Computed values

Compound	Symmetry	Method	Mixing enthalpy with respect to Fm-3m KI and Fm-3m CsI [meV/atom]
CsKI2	P4/mmm	GGA-PBE	27.18